First-principles data

## Ta₂Ti₂BiSb in I4mm
RPA@r²SCAN results
formation energy: -0.03 eV per atom

## ordered Ga₀.₅Sc₀.₅N in P3̄m1
rev-vdW-DF2 results
formation energy: -1.09 eV per atom

## W₃ReS₇Te in P3m1
r²SCAN+D3(BJ) results
formation energy: -0.69 eV per atom

## Sc4FeAl3 in P4/mmm
DFT-r2SCAN results
formation energy: -0.37 eV per atom

## Ag₂Li₂TiS₄ in I4̄2m
DFT-PBEsol results
formation energy: -0.90 eV per atom

## BaGa2P2O7 in R32
DFT-PBEsol results
remark: doubtful: the cell's symmetry or starting geometry may have kept it from a lower structure
formation energy: -2.05 eV per atom

## Ba₂MoO₅ in I4mm
DFT-r2SCAN results
formation energy: -2.77 eV per atom

## V2Pt3Zn in P4/mmm
PET-OMat-S (machine-learned potential) results
formation energy: -0.57 eV per atom

## Ca₂TiO₄ in I4/mmm
DFT-HSE06 results
formation energy: -3.21 eV per atom

## MgMnF₆ in P312
SCAN results
formation energy: -3.11 eV per atom

## Ca₂FeO₃Cl in P4/nmm
SCAN results
remark: doubtful: it includes the strain energy of another functional's geometry
formation energy: -2.63 eV per atom

## PbSi₄C in P3m1
BEEF-vdW results
formation energy: 0.29 eV per atom

## BaLa₂CaS₅ in I4/mcm
DFT-PBEsol results
formation energy: -2.07 eV per atom

## Ti2TaIr in Ama2
DFT-HSE06 results
remark: doubtful: it includes the strain energy of another functional's geometry
formation energy: -0.64 eV per atom

## Nb₂NiAl₃ in P6₃/mmc
DFT-HSE06 results
remark: doubtful: it includes the strain energy of another functional's geometry
formation energy: -0.60 eV per atom

## BaScGeF in P4/nmm
DFT-PBEsol results
formation energy: -1.84 eV per atom

## ZnCuSn2O6 in R3
DFT-r2SCAN results
formation energy: -1.53 eV per atom

## Ca₄Zn₂N₂BiSb in P4/mmm
DFT-PBEsol results
formation energy: -0.77 eV per atom

## Zr₄C₃P in R3̄m
DFT-r2SCAN results
formation energy: -1.17 eV per atom

## Sn3Ge2SiN8 in R3m
DFT-PBEsol results
formation energy: -0.07 eV per atom

## Pt2NbS6 in C2/m
DFT (LDA) results
remark: doubtful: it includes the strain energy of another functional's geometry
formation energy: -0.75 eV per atom

## ZnInPSe in R3m
DFT-HSE06 results
formation energy: -0.58 eV per atom

## Hg₂ZnTe₃ in I4/mmm
DFT-HSE06 results
formation energy: -0.12 eV per atom

## Cd₃S₂Te in Cc
DFT-HSE06 results
formation energy: -0.67 eV per atom

## BeCdGeO₄ in I4̄
TM results
formation energy: -1.89 eV per atom

## Cs₂FeF₆ in P3̄m1, magnetic ordering: ferromagnetic
DFT (LDA) results
remark: doubtful: it includes the strain energy of another functional's geometry
formation energy: -2.85 eV per atom

## PdAuIn₄ in P4/mmm
WC results
remark: doubtful: it includes the strain energy of another functional's geometry
formation energy: -0.26 eV per atom

## Sc₂SbO₂ in I4/mmm
DFT-r2SCAN results
formation energy: -2.83 eV per atom

## Ca4As2ClI in R-3m
DFT-PBEsol results
formation energy: -1.59 eV per atom

## Tl₂NiH₄ in I4/mmm
DFT-PBEsol results
formation energy: 0.20 eV per atom

## Ti₃CoBi in P2₁/m
DFT-PBEsol results
formation energy: -0.25 eV per atom

## RuAl₃ in P6₃/mmc
PET-MAD-S 1.6 (machine-learned potential) results
formation energy: -0.62 eV per atom